Simulation summary

DFT (PBEsol) run on molybdenum (space group Im-3m, no. 229), Pb solute atom at the (110) surface, one Pb solute per 8.1 Å of ledge, unreconstructed vicinal (5 4 -1) face with ledges along [1-11] and terraces 11.5 Å across, energy zero taken as Pb embedded mid-terrace in the top layer, replacing one Mo (remark: not checked against measurements; the guest largely left this site as it relaxed) finished: site energy (in place of a top-layer Mo atom at the step's foot) = 1.49 eV
HSE06 on r2SCAN geometries (VASP) run on SiC (space group P63mc), Te on Si's site at the triple Shockley stacking fault (5,3) on (0001), 4H polytype, Zhdanov numbers counted towards the Si face, charge 0, relative to its cubic site in the bulk (remark: not checked against measurements) finished: site energy (0.9 Å from the fault's middle towards the anion face, in cubic stacking) = -0.276 eV, site energy (1.6 Å from the fault's middle towards the cation face, in hexagonal stacking) = -0.137 eV, site energy (3.5 Å from the fault's middle towards the anion face, in cubic stacking) = -0.357 eV